Compound; Symmetry; Method; Result
orthorhombic tungsten digermanide; #62; DFT (r2SCAN); "nearest-neighbour Ge–Ge distance 2.53 Å; nearest-neighbour bond length d(W–Ge) 2.58 Å"
orthorhombic Ti6Fe5Ni; #65; DFT (r2SCAN); "nearest-neighbour bond length d(Ti–Fe) 2.55 Å; nearest-neighbour bond length d(Ti–Ni) 2.60 Å"
rhombohedral manganese sesquioxide; #148; r²SCAN+U; nearest-neighbour bond length d(Mn–O) 1.90 Å
triclinic C15H18ClIN2O2Pt; #2; r²SCAN+rVV10; "nearest-neighbour bond length d(H–C) 1.08 Å; nearest-neighbour bond length d(C–O) 1.22 Å; nearest-neighbour bond length d(N–C) 1.33 Å; nearest-neighbour bond length d(N–Pt) 2.03 Å; nearest-neighbour bond length d(Pt–Cl) 2.32 Å; nearest-neighbour bond length d(Pt–I) 2.79 Å"
Li3Cu2FeO6; C2/m; r²SCAN+U; "nearest-neighbour bond length d(Cu–O) 1.99 Å; nearest-neighbour bond length d(Fe–O) 2.02 Å; nearest-neighbour bond length d(Li–O) 2.04 Å"
rhombohedral neodymium(III) formate; #160; DFT (r2SCAN); "nearest-neighbour bond length d(H–C) 1.10 Å; nearest-neighbour bond length d(C–O) 1.25 Å; nearest-neighbour bond length d(Nd–O) 2.46 Å"
triclinic C13H22SSi2; #2; r²SCAN+rVV10; "nearest-neighbour bond length d(C–H) 1.09 Å; nearest-neighbour C–C distance 1.22 Å; nearest-neighbour bond length d(C–S) 1.76 Å; nearest-neighbour bond length d(Si–C) 1.83 Å"
tetragonal Sc2MgIr4Ga; #123; DFT (r2SCAN); "nearest-neighbour bond length d(Ir–Ga) 2.69 Å; nearest-neighbour bond length d(Sc–Ir) 2.69 Å; nearest-neighbour bond length d(Mg–Ir) 2.73 Å"
orthorhombic MnSnS3; #62; r²SCAN+rVV10; "nearest-neighbour bond length d(Mn–S) 2.34 Å; nearest-neighbour bond length d(Sn–S) 2.58 Å"
monoclinic Zr2Ir2Ga; #15; DFT (r2SCAN); "nearest-neighbour bond length d(Ir–Ga) 2.54 Å; nearest-neighbour bond length d(Zr–Ir) 2.71 Å"
orthorhombic NiRh2; #63; DFT (r2SCAN); "nearest-neighbour Ni–Ni distance 2.60 Å; nearest-neighbour bond length d(Ni–Rh) 2.60 Å; nearest-neighbour Rh–Rh distance 2.61 Å"
hexagonal AlHf4N3; #194; DFT (r2SCAN); "nearest-neighbour bond length d(Hf–N) 2.22 Å; nearest-neighbour bond length d(Al–Hf) 2.93 Å"
monoclinic Tl2AcS8; #12; r²SCAN+rVV10; "nearest-neighbour S–S distance 2.03 Å; nearest-neighbour bond length d(Ac–S) 3.07 Å; nearest-neighbour bond length d(Tl–S) 3.09 Å"
rhombohedral Na3Y3PaS8; #166; DFT (r2SCAN); "nearest-neighbour bond length d(Pa–S) 2.73 Å; nearest-neighbour bond length d(Y–S) 2.75 Å; nearest-neighbour bond length d(Na–S) 2.94 Å"
tetragonal Ca2FeSbO6; #87; r²SCAN+U; "nearest-neighbour bond length d(Sb–O) 1.97 Å; nearest-neighbour bond length d(Fe–O) 1.99 Å; nearest-neighbour bond length d(Ca–O) 2.44 Å"
orthorhombic Ta3Cr8Si8; #62; DFT (r2SCAN); "nearest-neighbour Cr–Cr distance 2.35 Å; nearest-neighbour bond length d(Cr–Si) 2.37 Å; nearest-neighbour bond length d(Ta–Si) 2.55 Å"